Computed values

When the (11-20) TlIn7N8 surface (P3m1) is calculated with r2SCAN+rVV10, the surface energy is 1.64 J/m2.